First-principles data

compound; space group; case; theory; calculated E_LUMO − E_HOMO [eV]
hexagonal NaPZn; P63/mmc, No. 194; gallium replacing zinc (GaZn), 1 out of 8; HSE06 hybrid DFT; 0.000
SiC; P3m1; Co substituting for Si (site 4 of 5), 1 in 20; GGA-PBEsol; 0.000
ZrMo2O8; P-3m1; Pd substituting for Mo, 16.7% Pd; DFT-LDA; 0.963
monoclinic BiHg7O8; Cm, No. 8; near configuration; rVV10; 0.000